First-principles data

Compound; System; Functional; Remark; Result
H3PO4-promoted Si–N hydrolysis of the silicon nitride model cluster Si(NHSiH3)3-NH2 in water; 3 additional explicit water molecules, 1 M etchant, associative pathway, not the lowest path found; ωB97M-V/SMD//B3LYP-D4; "this method missed its lab check; ωB97M-V's Si-N barriers are far below those from measured etch rates"; overall free-energy barrier ΔG‡ (25 °C, largest climb from the reactants or any earlier minimum) 56.9 kJ mol⁻¹
Be–K pair (neutral atoms, isolated); Φ = V/VC, with VC the bare-nucleus Coulomb repulsion, lowest electronic state found; scalar-relativistic r2SCAN; not checked against measurements; "screening function φ(0.3 Å) 0.229; screening function φ(0.35 Å) 0.187; screening function φ(0.4 Å) 0.154; screening function φ(0.45 Å) 0.128; screening function φ(0.5 Å) 0.109; screening function φ(0.6 Å) 0.0830"
CH2/fluorinated α-Al2O3(0001) (15.3 bridging F nm⁻²); 0.73 intact molecules per nm²; r2SCAN+rVV10; "at best metastable, as a reacted form is lower in r2SCAN+rVV10; a bond of the surface opens"; "substrate deformation energy E_def,sub 2.97 eV; adsorbate deformation energy 0.25 eV; interaction energy of the deformed adsorbate and surface -3.35 eV; Ec^nl contribution to E_ads -0.16 eV; ΔZPE_ads 0.29 eV; highest harmonic wavenumber of the adsorbate 3158 1/cm"
polar orthorhombic Hf0.5Zr0.5O2 with Ce substituting for 6.25% of the cations; (001) film, +3% biaxial strain, one Hf15Zr15Ce2O64 SQS; HSE06 on r2SCAN+rVV10 geometries; not checked against measurements; calculated band gap (counting any defect levels) 3.80 eV